DFT (r2SCAN) predicts that zinc-blende GeSi has a band gap temperature coefficient near 300 K at fixed lattice (r2SCAN phonons) of -0.264 meV/K.